{"formula": "tetragonal TaRu", "xc": "PBEsol", "DOS within ~0.4 eV of EF [states/eV per atom]": 0.954}
{"formula": "CuMnBiSe3", "sg": "P21/m, #11", "xc": "MACE-MPA-0 (machine-learned potential)", "remark": "not the ground state", "volume per atom [A^3/atom]": 23.2}
{"formula": "Nb5CuO6", "sg": "P4/mmm, #123", "case": "widely separated impurity pair", "xc": "WC", "DOS within ~0.4 eV of EF [states/eV per atom]": 0.327}
{"formula": "CdSnPAs", "sg": "I212121", "xc": "r2SCAN", "cell length a [Å]": 6.000, "b-axis lattice constant [Å]": 6.062, "unit cell dimension c [Å]": 11.83, "crystallographic density Dx [g cm⁻³]": 5.204, "average nearest-neighbor distance [Å]": 2.568, "Sn–neighbour distance averaged over the 4 closest atoms [Å]": 2.575}
{"formula": "K4ZnSb2(10-10)", "sg": "R-3m, #166", "case": "film 5.1 angstroms in thickness", "xc": "r2SCAN", "surface formation energy [J m-2]": 0.28}
{"formula": "alpha-CaB2H8", "sg": "Fddd", "xc": "GW (G0W0 from HSE06)", "theoretical largest eigenvalue gap in the neighborhood of the Fermi level [eV]": 8.687, "theoretical HOMO-LUMO gap [eV]": 8.687}
{"formula": "In2AlNAs2(11-20)", "sg": "P3m1, #156", "case": "film 5.9 angstroms in thickness", "xc": "PBEsol", "ionisation energy [eV]": 4.97}
{"formula": "CdZn2SSe2", "sg": "I-4m2, #119", "xc": "r2SCAN", "formation energy from the elements [eV/atom]": -0.84}
{"formula": "Co2Cu3Al2", "sg": "C2/m, #12", "xc": "MACE-MPA-0 (machine-learned potential)", "volume per atom [A^3/atom]": 12.0}
{"formula": "Y4Zn3Sn", "sg": "R-3m, #166", "case": "Zr-for-Y substitution (Zr_Y) (next to 1 Sn, 6 Y and 7 Zn), site fraction 1/16", "xc": "PBEsol", "ΔE_sub [eV]": 0.47}
{"formula": "NbW3S3Se5", "sg": "P3m1", "xc": "r²SCAN+rVV10", "DOS within ~0.4 eV of EF [states/eV per atom]": 0.245}
{"formula": "MoWPt4", "sg": "Pmmn", "xc": "PET-OMat-S (machine-learned potential)", "volume per atom [A^3/atom]": 15.4}